monoclinic LaVRe<sub>2</sub>Si [C2/m, no. 12] by GGA-PBE => E<sub>form</sub> -0.1 eV atom⁻¹
B33 CuZr by GGA-PBE (remark: doubtful: it includes the strain energy of another functional's geometry) => structural energy difference relative to the Cm form 4.25 meV atom⁻¹
hexagonal Ti<sub>3</sub>Al<sub>3</sub>C<sub>5</sub> [P6<sub>3</sub>/mmc, no. 194] by r²SCAN => near-Fermi-level density of states (DOS, window half-width ≈ 0.4 eV) 0.124 states/eV per atom
trigonal Al<sub>6</sub>N<sub>5</sub>P [P3m1, no. 156] by PET-OMat-S (machine-learned potential) => B<sub>0</sub> 153 GPa
orthorhombic SiSn [Fmmm, no. 69], (010)-plane biaxial strain: -3.6% by GFN1-xTB (tight binding) (remark: doubtful: it relaxed to a cell whose proportions differ from the given one's by over 8%) => minimum optical phonon frequency ω<sub>min</sub> at the Γ point (imaginary modes negative) -40.55 cm⁻¹
rhombohedral Sn<sub>2</sub>NP [R-3m, no. 166] by PET-OMat-S (machine-learned potential) => B<sub>0</sub> 92 GPa
Ni20Zn2GaB6 [Fm-3m] by GGA-PBE => volume per atom 10 A^3/atom
rhombohedral Na<sub>2</sub>Hf<sub>3</sub>Cl<sub>8</sub> [R-3m, no. 166] by DFT-LDA (remark: doubtful: it includes the strain energy of another functional's geometry) => E<sub>form</sub> -1.7 eV atom⁻¹
CdZnMn4O8 [F222] by MACE-MPA-0 (machine-learned potential) (remark: doubtful) => volume per atom 12 A^3/atom
tetragonal bismuth oxybromide by HSE06@PBE => calculated smallest direct gap 3.263 eV; vs experiment: smallest direct gap = 3.0 eV (293 K, optical absorption)
orthorhombic TiPtSi<sub>2</sub> [Pmmm, no. 47] by PET-OMAD-S (machine-learned potential) (remark: doubtful: it relaxed to a cell whose proportions differ from the given one's by over 8%) => volume per atom 14 A^3/atom
BaPbO3 [Imma], +1.6% biaxial strain in the (001) plane by HSE06@PBE (remark: doubtful: the step to a band edge, which was taken from another method's bands, may not hold here) => calculated smallest direct gap 0.455 eV
monoclinic TaNi<sub>3</sub>GeSi<sub>3</sub> [Pm, no. 6], (001)-plane biaxial strain: +0.75% by revTPSS => near-Fermi-level density of states (DOS, window half-width ≈ 0.2 eV) 0.413 states/eV per atom, strain energy 0.616 meV atom⁻¹, half-trace of the in-plane stress tensor (compression negative) 1.677 GPa
CdSn4SSe4 [Imm2] by GGA-PBEsol => near-Fermi-level density of states (DOS, window half-width ≈ 0.2 eV) 0.025 states/eV per atom
rhombohedral LuWAs<sub>3</sub> [R-3c, no. 167] by PET-MAD-S 1.6 (machine-learned potential) => volume per atom 21 A^3/atom
hexagonal NbMo<sub>3</sub>N<sub>4</sub> [P-6m2, no. 187] by GGA-PBE (remark: doubtful: the average over energy may be far from the value at the Fermi level itself, and can even change the other way) => near-Fermi-level density of states (DOS, window half-width ≈ 0.4 eV) 0.457 states/eV per atom
tin diselenide (SnSe<sub>2</sub>), 2D sheet, biaxial strain ε<sub>∥</sub> = +1.5% by GGA-PBEsol (remark: without LO-TO splitting) => maximum zone-center phonon frequency (no LO-TO splitting) 252 cm⁻¹
rutile hafnium oxide by r2SCAN0 => calculated band gap 6.8 eV; vs experiment: HfO2 (phase not stated): band gap = 5.8 eV (approximate)
tetragonal Ge<sub>2</sub>Si [I4/mmm, no. 139] by GFN1-xTB (tight binding) (remark: doubtful: it relaxed to a cell whose proportions differ from the given one's by over 8%) => volume per atom 21 A^3/atom
tetragonal zirconia (ZrO<sub>2</sub>) [P4<sub>2</sub>/nmc, no. 137] by GGA-PBE (remark: doubtful) => static dielectric constant 92; vs experiment: static permittivity = 26 (tetragonal, ceramic, 298 K, at 100 kHz)
cubic Cd<sub>2</sub>TiSiO<sub>6</sub> [Fm-3m, no. 225], cell parameters taken from Ca<sub>2</sub>TiSiO<sub>6</sub> by r²SCAN => calculated band gap 1.1 eV
hexagonal WMo<sub>2</sub>N<sub>3</sub> [P6<sub>3</sub>/mmc, no. 194] by PET-OMat-S (machine-learned potential) => B<sub>0</sub> 349 GPa
tetragonal TaWGe<sub>2</sub> [P4/mmm, no. 123] by GGA-PBEsol => near-Fermi-level density of states (DOS, window half-width ≈ 0.2 eV) 0.759 states/eV per atom, average v<sub>F</sub> 4.908 10⁵ m/s
La2Ru6InSi3 [Pmm2], -3% uniaxial strain along [001] by RPBE => near-Fermi-level density of states (DOS, window half-width ≈ 0.4 eV) 0.831 states/eV per atom